{"compound": "HfVSe3Te", "space_group": "P3m1", "system": "on the lattice of HfTaSe3Te", "method": "rVV10", "elastic constant C13 [GPa]": 8.82, "elastic constant C33 [GPa]": 32.31, "elastic constant C44 [GPa]": 8.84, "largest spin moment on one atom [μB]": 1.288, "Poisson's ratio (Hill average)": 0.266}
{"compound": "orthorhombic Sn3Pb3C4Ge2", "space_group": "Pmm2, #25", "method": "DFT (r2SCAN)", "volume [Å³ per atom]": 21}
{"compound": "orthorhombic aluminum bismuth telluride AlBiTe", "space_group": "Pnma, #62", "method": "mBEEF", "remark": "doubtful: it includes the strain energy of another functional's geometry", "formation energy [eV per atom]": -0.3}
{"compound": "Li7In", "space_group": "P-1", "method": "DFT (PBEsol)", "volume [Å³ per atom]": 19}